DFT results

gaseous PtI2 (10 Pa in N2 carrier gas at 100 Pa) was studied in unimolecular rate theory on ωB97M-V//PBE0-D3(BJ) (remark: this method missed its lab check on main-group rates; spin-orbit coupling is treated only roughly; the program warned about an electronic state), where its upper bound on the total one-step unimolecular decomposition rate constant, as log10(k/s⁻¹), at 100 °C equals -17.6, its upper bound on the total one-step unimolecular decomposition rate constant, as log10(k/s⁻¹), at 200 °C equals -11.8, its upper bound on the total one-step unimolecular decomposition rate constant, as log10(k/s⁻¹), at 300 °C equals -8.0, its upper bound on the total one-step unimolecular decomposition rate constant, as log10(k/s⁻¹), at 400 °C equals -5.5 and its lower-limit temperature for total one-step unimolecular decomposition at 0.01 s⁻¹ equals 610 °C. Within unimolecular rate theory on ωB97M(2)//PBE0-D3(BJ), gaseous CH3N(CH3)CHCH2 (10 Pa in 100 Pa of N2) (remark: the same calculation in ωB97M-V missed its lab check on main-group rates; faster routes may be missing) is found to have an upper bound on the total one-step unimolecular decomposition rate constant, as log10(k/s⁻¹), at 100 °C of -22.6, an upper bound on the total one-step unimolecular decomposition rate constant, as log10(k/s⁻¹), at 200 °C of -13.9, an upper bound on the total one-step unimolecular decomposition rate constant, as log10(k/s⁻¹), at 300 °C of -8.2, an upper bound on the total one-step unimolecular decomposition rate constant, as log10(k/s⁻¹), at 400 °C of -4.2 and a lower-limit temperature for total one-step unimolecular decomposition at 0.01 s⁻¹ of 470 °C. Within unimolecular rate theory on r²SCAN-D4//PBE0-D3(BJ), gaseous CHCCHCCHCHO (10 Pa in N2 carrier gas at 100 Pa) (remark: the same calculation in ωB97M-V missed its lab check on main-group rates; faster routes may be missing) is found to have an upper bound on the total one-step unimolecular decomposition rate constant, as log10(k/s⁻¹), at 100 °C of -19.9, an upper bound on the total one-step unimolecular decomposition rate constant, as log10(k/s⁻¹), at 200 °C of -11.7, an upper bound on the total one-step unimolecular decomposition rate constant, as log10(k/s⁻¹), at 300 °C of -6.3, an upper bound on the total one-step unimolecular decomposition rate constant, as log10(k/s⁻¹), at 400 °C of -2.6 and a lower-limit temperature for total one-step unimolecular decomposition at 0.01 s⁻¹ of 425 °C. gaseous WOF4 (10 Pa in N2 carrier gas at 100 Pa) was studied in unimolecular rate theory on r²SCAN-D4//PBE0-D3(BJ) (remark: the same calculation in ωB97M-V missed its lab check on main-group rates), where its upper bound on the total one-step unimolecular decomposition rate constant, as log10(k/s⁻¹), at 100 °C equals -58.8, its upper bound on the total one-step unimolecular decomposition rate constant, as log10(k/s⁻¹), at 200 °C equals -42.5, its upper bound on the total one-step unimolecular decomposition rate constant, as log10(k/s⁻¹), at 300 °C equals -31.9 and its upper bound on the total one-step unimolecular decomposition rate constant, as log10(k/s⁻¹), at 400 °C equals -24.5. gaseous Ir(MeCp)(chd) (10 Pa in 100 Pa of N2, chd: 1,3-cyclohexadiene) was studied in unimolecular rate theory on CCSD(T)//PBE0-D3(BJ) (remark: the same calculation in ωB97M-V missed its lab check on main-group rates; faster routes may be missing), where its upper bound on the total one-step unimolecular decomposition rate constant, as log10(k/s⁻¹), at 100 °C equals -31.9, its upper bound on the total one-step unimolecular decomposition rate constant, as log10(k/s⁻¹), at 200 °C equals -21.0, its upper bound on the total one-step unimolecular decomposition rate constant, as log10(k/s⁻¹), at 300 °C equals -13.8, its upper bound on the total one-step unimolecular decomposition rate constant, as log10(k/s⁻¹), at 400 °C equals -8.8 and its lower-limit temperature for total one-step unimolecular decomposition at 0.01 s⁻¹ equals 610 °C. gaseous chd (10 Pa in 100 Pa of N2, chd: 1,3-cyclohexadiene) was studied in unimolecular rate theory on ωB97M(2)//PBE0-D3(BJ) (remark: the same calculation in ωB97M-V missed its lab check on main-group rates; faster routes may be missing), where its upper bound on the total one-step unimolecular decomposition rate constant, as log10(k/s⁻¹), at 100 °C equals -27.8, its upper bound on the total one-step unimolecular decomposition rate constant, as log10(k/s⁻¹), at 200 °C equals -18.4, its upper bound on the total one-step unimolecular decomposition rate constant, as log10(k/s⁻¹), at 300 °C equals -12.3, its upper bound on the total one-step unimolecular decomposition rate constant, as log10(k/s⁻¹), at 400 °C equals -7.9 and its lower-limit temperature for total one-step unimolecular decomposition at 0.01 s⁻¹ equals 610 °C. gaseous SiF2I2 (10 Pa in 100 Pa of N2) was studied in unimolecular rate theory on CCSD(T)//PBE0-D3(BJ) (remark: the same calculation in ωB97M-V missed its lab check on main-group rates), where its upper bound on the total one-step unimolecular decomposition rate constant, as log10(k/s⁻¹), at 100 °C equals -26.9, its upper bound on the total one-step unimolecular decomposition rate constant, as log10(k/s⁻¹), at 200 °C equals -18.2, its upper bound on the total one-step unimolecular decomposition rate constant, as log10(k/s⁻¹), at 300 °C equals -12.7, its upper bound on the total one-step unimolecular decomposition rate constant, as log10(k/s⁻¹), at 400 °C equals -8.9 and its lower-limit temperature for total one-step unimolecular decomposition at 0.01 s⁻¹ equals 735 °C. gaseous Al(iPr-amd)(CH3)2 (10 Pa in 100 Pa of N2, iPr-amd: N,N'-diisopropylacetamidinate) was studied in unimolecular rate theory on ωB97M(2)//PBE0-D3(BJ) (remark: the same calculation in ωB97M-V missed its lab check on main-group rates), where its upper bound on the total one-step unimolecular decomposition rate constant, as log10(k/s⁻¹), at 100 °C equals -22.2, its upper bound on the total one-step unimolecular decomposition rate constant, as log10(k/s⁻¹), at 200 °C equals -14.6, its upper bound on the total one-step unimolecular decomposition rate constant, as log10(k/s⁻¹), at 300 °C equals -9.6, its upper bound on the total one-step unimolecular decomposition rate constant, as log10(k/s⁻¹), at 400 °C equals -5.8 and its lower-limit temperature for total one-step unimolecular decomposition at 0.01 s⁻¹ equals 525 °C. gaseous dmbd (10 Pa in 100 Pa of N2, dmbd: 2,3-dimethylbutadiene) was studied in unimolecular rate theory on ωB97M-V//PBE0-D3(BJ) (remark: this method missed its lab check on main-group rates; faster routes may be missing), where its upper bound on the total one-step unimolecular decomposition rate constant, as log10(k/s⁻¹), at 100 °C equals -33.3, its upper bound on the total one-step unimolecular decomposition rate constant, as log10(k/s⁻¹), at 200 °C equals -22.0, its upper bound on the total one-step unimolecular decomposition rate constant, as log10(k/s⁻¹), at 300 °C equals -14.6, its upper bound on the total one-step unimolecular decomposition rate constant, as log10(k/s⁻¹), at 400 °C equals -9.4 and its lower-limit temperature for total one-step unimolecular decomposition at 0.01 s⁻¹ equals 625 °C. Within unimolecular rate theory on ωB97M(2)//PBE0-D3(BJ), gaseous Sc(MeCp)3 (10 Pa in N2 carrier gas at 100 Pa) (remark: the same calculation in ωB97M-V missed its lab check on main-group rates; faster routes may be missing) is found to have an upper bound on the total one-step unimolecular decomposition rate constant, as log10(k/s⁻¹), at 100 °C of -13.5, an upper bound on the total one-step unimolecular decomposition rate constant, as log10(k/s⁻¹), at 200 °C of -8.0, an upper bound on the total one-step unimolecular decomposition rate constant, as log10(k/s⁻¹), at 300 °C of -4.4, an upper bound on the total one-step unimolecular decomposition rate constant, as log10(k/s⁻¹), at 400 °C of -1.8 and a lower-limit temperature for total one-step unimolecular decomposition at 0.01 s⁻¹ of 390 °C. gaseous CH3C(CH2)OH (10 Pa in N2 carrier gas at 100 Pa) was studied in unimolecular rate theory on r²SCAN-D4//PBE0-D3(BJ) (remark: the same calculation in ωB97M-V missed its lab check on main-group rates; faster routes may be missing), where its upper bound on the total one-step unimolecular decomposition rate constant, as log10(k/s⁻¹), at 100 °C equals -29.2, its upper bound on the total one-step unimolecular decomposition rate constant, as log10(k/s⁻¹), at 200 °C equals -19.4, its upper bound on the total one-step unimolecular decomposition rate constant, as log10(k/s⁻¹), at 300 °C equals -13.1, its upper bound on the total one-step unimolecular decomposition rate constant, as log10(k/s⁻¹), at 400 °C equals -8.6 and its lower-limit temperature for total one-step unimolecular decomposition at 0.01 s⁻¹ equals 635 °C. gaseous ZrCpCl3 (10 Pa in N2 carrier gas at 100 Pa) was studied in unimolecular rate theory on r²SCAN-D4//PBE0-D3(BJ) (remark: the same calculation in ωB97M-V missed its lab check on main-group rates), where its upper bound on the total one-step unimolecular decomposition rate constant, as log10(k/s⁻¹), at 100 °C equals -35.9, its upper bound on the total one-step unimolecular decomposition rate constant, as log10(k/s⁻¹), at 200 °C equals -24.3, its upper bound on the total one-step unimolecular decomposition rate constant, as log10(k/s⁻¹), at 300 °C equals -16.7, its upper bound on the total one-step unimolecular decomposition rate constant, as log10(k/s⁻¹), at 400 °C equals -11.4 and its lower-limit temperature for total one-step unimolecular decomposition at 0.01 s⁻¹ equals 705 °C. gaseous PtCl2 (10 Pa in 100 Pa of N2) was studied in unimolecular rate theory on ωB97M-V//PBE0-D3(BJ) (remark: this method missed its lab check on main-group rates; spin-orbit coupling is treated only roughly; the program warned about an electronic state), where its upper bound on the total one-step unimolecular decomposition rate constant, as log10(k/s⁻¹), at 100 °C equals -34.0, its upper bound on the total one-step unimolecular decomposition rate constant, as log10(k/s⁻¹), at 200 °C equals -24.6, its upper bound on the total one-step unimolecular decomposition rate constant, as log10(k/s⁻¹), at 300 °C equals -18.5 and its upper bound on the total one-step unimolecular decomposition rate constant, as log10(k/s⁻¹), at 400 °C equals -14.3. gaseous CFCOH (10 Pa in 100 Pa of N2) was studied in unimolecular rate theory on r²SCAN-D4//PBE0-D3(BJ) (remark: the same calculation in ωB97M-V missed its lab check on main-group rates; faster routes may be missing), where its upper bound on the total one-step unimolecular decomposition rate constant, as log10(k/s⁻¹), at 100 °C equals -18.4, its upper bound on the total one-step unimolecular decomposition rate constant, as log10(k/s⁻¹), at 200 °C equals -11.9, its upper bound on the total one-step unimolecular decomposition rate constant, as log10(k/s⁻¹), at 300 °C equals -7.8, its upper bound on the total one-step unimolecular decomposition rate constant, as log10(k/s⁻¹), at 400 °C equals -4.9 and its lower-limit temperature for total one-step unimolecular decomposition at 0.01 s⁻¹ equals 550 °C. gaseous MoOCl2 (10 Pa in N2 carrier gas at 100 Pa) was studied in unimolecular rate theory on ωB97M(2)//PBE0-D3(BJ) (remark: the same calculation in ωB97M-V missed its lab check on main-group rates), where its upper bound on the total one-step unimolecular decomposition rate constant, as log10(k/s⁻¹), at 100 °C equals -45.6, its upper bound on the total one-step unimolecular decomposition rate constant, as log10(k/s⁻¹), at 200 °C equals -33.2, its upper bound on the total one-step unimolecular decomposition rate constant, as log10(k/s⁻¹), at 300 °C equals -25.3 and its upper bound on the total one-step unimolecular decomposition rate constant, as log10(k/s⁻¹), at 400 °C equals -19.8. Within unimolecular rate theory on PBE0-D3(BJ), gaseous Ir(acac)(cod) (10 Pa in 100 Pa of N2, acac: acetylacetonate, cod: 1,5-cyclooctadiene) (remark: the same calculation in ωB97M-V missed its lab check on main-group rates; faster routes may be missing) is found to have an upper bound on the total one-step unimolecular decomposition rate constant, as log10(k/s⁻¹), at 100 °C of -22.7, an upper bound on the total one-step unimolecular decomposition rate constant, as log10(k/s⁻¹), at 200 °C of -13.3, an upper bound on the total one-step unimolecular decomposition rate constant, as log10(k/s⁻¹), at 300 °C of -7.1, an upper bound on the total one-step unimolecular decomposition rate constant, as log10(k/s⁻¹), at 400 °C of -2.8 and a lower-limit temperature for total one-step unimolecular decomposition at 0.01 s⁻¹ of 425 °C. gaseous CH3NCO (10 Pa in 100 Pa of N2) was studied in unimolecular rate theory on CCSD(T)//PBE0-D3(BJ) (remark: the same calculation in ωB97M-V missed its lab check on main-group rates; faster routes may be missing; the fastest channel needs a change of spin, so may be far slower), where its upper bound on the total one-step unimolecular decomposition rate constant, as log10(k/s⁻¹), at 100 °C equals -25.6, its upper bound on the total one-step unimolecular decomposition rate constant, as log10(k/s⁻¹), at 200 °C equals -17.1, its upper bound on the total one-step unimolecular decomposition rate constant, as log10(k/s⁻¹), at 300 °C equals -11.6, its upper bound on the total one-step unimolecular decomposition rate constant, as log10(k/s⁻¹), at 400 °C equals -7.8 and its lower-limit temperature for total one-step unimolecular decomposition at 0.01 s⁻¹ equals 655 °C. gaseous CO2 (10 Pa in N2 carrier gas at 100 Pa) was studied in unimolecular rate theory on CCSD(T)//PBE0-D3(BJ) (remark: the same calculation in ωB97M-V missed its lab check on main-group rates; the fastest channel needs a change of spin, so may be far slower), where its upper bound on the total one-step unimolecular decomposition rate constant, as log10(k/s⁻¹), at 100 °C equals -61.5, its upper bound on the total one-step unimolecular decomposition rate constant, as log10(k/s⁻¹), at 200 °C equals -46.3, its upper bound on the total one-step unimolecular decomposition rate constant, as log10(k/s⁻¹), at 300 °C equals -36.4 and its upper bound on the total one-step unimolecular decomposition rate constant, as log10(k/s⁻¹), at 400 °C equals -29.5. Within unimolecular rate theory on CCSD(T)//PBE0-D3(BJ), gaseous SiBr2I2 (10 Pa in N2 carrier gas at 100 Pa) (remark: the same calculation in ωB97M-V missed its lab check on main-group rates) is found to have an upper bound on the total one-step unimolecular decomposition rate constant, as log10(k/s⁻¹), at 100 °C of -22.7, an upper bound on the total one-step unimolecular decomposition rate constant, as log10(k/s⁻¹), at 200 °C of -14.9, an upper bound on the total one-step unimolecular decomposition rate constant, as log10(k/s⁻¹), at 300 °C of -10.0, an upper bound on the total one-step unimolecular decomposition rate constant, as log10(k/s⁻¹), at 400 °C of -6.6 and a lower-limit temperature for total one-step unimolecular decomposition at 0.01 s⁻¹ of 625 °C. Within unimolecular rate theory on r²SCAN-D4//PBE0-D3(BJ), gaseous CoCl2 (10 Pa in N2 carrier gas at 100 Pa) (remark: the same calculation in ωB97M-V missed its lab check on main-group rates; faster routes may be missing) is found to have an upper bound on the total one-step unimolecular decomposition rate constant, as log10(k/s⁻¹), at 100 °C of -51.0, an upper bound on the total one-step unimolecular decomposition rate constant, as log10(k/s⁻¹), at 200 °C of -36.7, an upper bound on the total one-step unimolecular decomposition rate constant, as log10(k/s⁻¹), at 300 °C of -27.6 and an upper bound on the total one-step unimolecular decomposition rate constant, as log10(k/s⁻¹), at 400 °C of -21.7. gaseous cyclo[CH2CHCHCH2CHCHCHCH] (10 Pa in N2 carrier gas at 100 Pa) was studied in unimolecular rate theory on ωB97M-V//PBE0-D3(BJ) (remark: this method missed its lab check on main-group rates; faster routes may be missing), where its upper bound on the total one-step unimolecular decomposition rate constant, as log10(k/s⁻¹), at 100 °C equals -27.2, its upper bound on the total one-step unimolecular decomposition rate constant, as log10(k/s⁻¹), at 200 °C equals -17.9, its upper bound on the total one-step unimolecular decomposition rate constant, as log10(k/s⁻¹), at 300 °C equals -11.8, its upper bound on the total one-step unimolecular decomposition rate constant, as log10(k/s⁻¹), at 400 °C equals -7.5 and its lower-limit temperature for total one-step unimolecular decomposition at 0.01 s⁻¹ equals 595 °C. Within unimolecular rate theory on CCSD(T)//PBE0-D3(BJ), gaseous CH2CCCCH2 (10 Pa in N2 carrier gas at 100 Pa) (remark: the same calculation in ωB97M-V missed its lab check on main-group rates; faster routes may be missing) is found to have an upper bound on the total one-step unimolecular decomposition rate constant, as log10(k/s⁻¹), at 100 °C of -30.1, an upper bound on the total one-step unimolecular decomposition rate constant, as log10(k/s⁻¹), at 200 °C of -20.1, an upper bound on the total one-step unimolecular decomposition rate constant, as log10(k/s⁻¹), at 300 °C of -13.6, an upper bound on the total one-step unimolecular decomposition rate constant, as log10(k/s⁻¹), at 400 °C of -9.0 and a lower-limit temperature for total one-step unimolecular decomposition at 0.01 s⁻¹ of 645 °C. Within unimolecular rate theory on PBE0-D3(BJ), gaseous CH3CHCHN(CH3)CH3 (10 Pa in N2 carrier gas at 100 Pa) (remark: the same calculation in ωB97M-V missed its lab check on main-group rates; faster routes may be missing) is found to have an upper bound on the total one-step unimolecular decomposition rate constant, as log10(k/s⁻¹), at 100 °C of -18.3, an upper bound on the total one-step unimolecular decomposition rate constant, as log10(k/s⁻¹), at 200 °C of -10.4, an upper bound on the total one-step unimolecular decomposition rate constant, as log10(k/s⁻¹), at 300 °C of -5.3, an upper bound on the total one-step unimolecular decomposition rate constant, as log10(k/s⁻¹), at 400 °C of -1.7 and a lower-limit temperature for total one-step unimolecular decomposition at 0.01 s⁻¹ of 390 °C. Within unimolecular rate theory on PBE0-D3(BJ), gaseous Si(CH3)3(OCH(CH2N(CH3)2)(CH3)) (10 Pa in N2 carrier gas at 100 Pa) (remark: the same calculation in ωB97M-V missed its lab check on main-group rates; faster routes may be missing) is found to have an upper bound on the total one-step unimolecular decomposition rate constant, as log10(k/s⁻¹), at 100 °C of -20.7, an upper bound on the total one-step unimolecular decomposition rate constant, as log10(k/s⁻¹), at 200 °C of -11.7, an upper bound on the total one-step unimolecular decomposition rate constant, as log10(k/s⁻¹), at 300 °C of -5.9, an upper bound on the total one-step unimolecular decomposition rate constant, as log10(k/s⁻¹), at 400 °C of -1.7 and a lower-limit temperature for total one-step unimolecular decomposition at 0.01 s⁻¹ of 390 °C. gaseous Ir(EtCp)(chd) (10 Pa in 100 Pa of N2, chd: 1,3-cyclohexadiene) was studied in unimolecular rate theory on ωB97M(2)//PBE0-D3(BJ) (remark: the same calculation in ωB97M-V missed its lab check on main-group rates; faster routes may be missing), where its upper bound on the total one-step unimolecular decomposition rate constant, as log10(k/s⁻¹), at 100 °C equals -29.4, its upper bound on the total one-step unimolecular decomposition rate constant, as log10(k/s⁻¹), at 200 °C equals -19.1, its upper bound on the total one-step unimolecular decomposition rate constant, as log10(k/s⁻¹), at 300 °C equals -12.3, its upper bound on the total one-step unimolecular decomposition rate constant, as log10(k/s⁻¹), at 400 °C equals -7.6 and its lower-limit temperature for total one-step unimolecular decomposition at 0.01 s⁻¹ equals 575 °C. gaseous cyclo[C(CH2CH3)(SiI3)CHCHCHCH] (10 Pa in 100 Pa of N2) was studied in unimolecular rate theory on PBE0-D3(BJ) (remark: the same calculation in ωB97M-V missed its lab check on main-group rates; faster routes may be missing), where its upper bound on the total one-step unimolecular decomposition rate constant, as log10(k/s⁻¹), at 100 °C equals -14.5, its upper bound on the total one-step unimolecular decomposition rate constant, as log10(k/s⁻¹), at 200 °C equals -7.0, its upper bound on the total one-step unimolecular decomposition rate constant, as log10(k/s⁻¹), at 300 °C equals -2.1, its upper bound on the total one-step unimolecular decomposition rate constant, as log10(k/s⁻¹), at 400 °C equals 1.3 and its lower-limit temperature for total one-step unimolecular decomposition at 0.01 s⁻¹ equals 305 °C. gaseous MoO2 (10 Pa in 100 Pa of N2) was studied in unimolecular rate theory on CCSD(T)//PBE0-D3(BJ) (remark: the same calculation in ωB97M-V missed its lab check on main-group rates; a large T1 diagnostic), where its upper bound on the total one-step unimolecular decomposition rate constant, as log10(k/s⁻¹), at 100 °C equals -77.0, its upper bound on the total one-step unimolecular decomposition rate constant, as log10(k/s⁻¹), at 200 °C equals -58.7, its upper bound on the total one-step unimolecular decomposition rate constant, as log10(k/s⁻¹), at 300 °C equals -46.8 and its upper bound on the total one-step unimolecular decomposition rate constant, as log10(k/s⁻¹), at 400 °C equals -38.4. gaseous Si2H6 (10 Pa in N2 carrier gas at 100 Pa) was studied in unimolecular rate theory on ωB97M(2)//PBE0-D3(BJ) (remark: the same calculation in ωB97M-V missed its lab check on main-group rates), where its upper bound on the total one-step unimolecular decomposition rate constant, as log10(k/s⁻¹), at 100 °C equals -14.2, its upper bound on the total one-step unimolecular decomposition rate constant, as log10(k/s⁻¹), at 200 °C equals -8.0, its upper bound on the total one-step unimolecular decomposition rate constant, as log10(k/s⁻¹), at 300 °C equals -4.1, its upper bound on the total one-step unimolecular decomposition rate constant, as log10(k/s⁻¹), at 400 °C equals -1.5 and its lower-limit temperature for total one-step unimolecular decomposition at 0.01 s⁻¹ equals 375 °C. gaseous SiCl3F (10 Pa in N2 carrier gas at 100 Pa) was studied in unimolecular rate theory on ωB97M-V//PBE0-D3(BJ) (remark: this method missed its lab check on main-group rates), where its upper bound on the total one-step unimolecular decomposition rate constant, as log10(k/s⁻¹), at 100 °C equals -49.0, its upper bound on the total one-step unimolecular decomposition rate constant, as log10(k/s⁻¹), at 200 °C equals -35.3, its upper bound on the total one-step unimolecular decomposition rate constant, as log10(k/s⁻¹), at 300 °C equals -26.5 and its upper bound on the total one-step unimolecular decomposition rate constant, as log10(k/s⁻¹), at 400 °C equals -20.4. gaseous CH3C(CH2)NC(CH3)NC(CH3)CH3 (10 Pa in 100 Pa of N2) was studied in unimolecular rate theory on PBE0-D3(BJ) (remark: the same calculation in ωB97M-V missed its lab check on main-group rates; faster routes may be missing), where its upper bound on the total one-step unimolecular decomposition rate constant, as log10(k/s⁻¹), at 100 °C equals -25.2, its upper bound on the total one-step unimolecular decomposition rate constant, as log10(k/s⁻¹), at 200 °C equals -15.6, its upper bound on the total one-step unimolecular decomposition rate constant, as log10(k/s⁻¹), at 300 °C equals -9.3, its upper bound on the total one-step unimolecular decomposition rate constant, as log10(k/s⁻¹), at 400 °C equals -4.9 and its lower-limit temperature for total one-step unimolecular decomposition at 0.01 s⁻¹ equals 490 °C. Within unimolecular rate theory on ωB97M-V//PBE0-D3(BJ), gaseous CHCCHCO (10 Pa in N2 carrier gas at 100 Pa) (remark: this method missed its lab check on main-group rates; faster routes may be missing; the fastest channel needs a change of spin, so may be far slower) is found to have an upper bound on the total one-step unimolecular decomposition rate constant, as log10(k/s⁻¹), at 100 °C of -14.4, an upper bound on the total one-step unimolecular decomposition rate constant, as log10(k/s⁻¹), at 200 °C of -8.4, an upper bound on the total one-step unimolecular decomposition rate constant, as log10(k/s⁻¹), at 300 °C of -4.6, an upper bound on the total one-step unimolecular decomposition rate constant, as log10(k/s⁻¹), at 400 °C of -2.0 and a lower-limit temperature for total one-step unimolecular decomposition at 0.01 s⁻¹ of 400 °C. gaseous CH2CCHCCH (10 Pa in N2 carrier gas at 100 Pa) was studied in unimolecular rate theory on CCSD(T)//PBE0-D3(BJ) (remark: the same calculation in ωB97M-V missed its lab check on main-group rates; faster routes may be missing), where its upper bound on the total one-step unimolecular decomposition rate constant, as log10(k/s⁻¹), at 100 °C equals -32.3, its upper bound on the total one-step unimolecular decomposition rate constant, as log10(k/s⁻¹), at 200 °C equals -21.9, its upper bound on the total one-step unimolecular decomposition rate constant, as log10(k/s⁻¹), at 300 °C equals -15.2, its upper bound on the total one-step unimolecular decomposition rate constant, as log10(k/s⁻¹), at 400 °C equals -10.4 and its lower-limit temperature for total one-step unimolecular decomposition at 0.01 s⁻¹ equals 695 °C.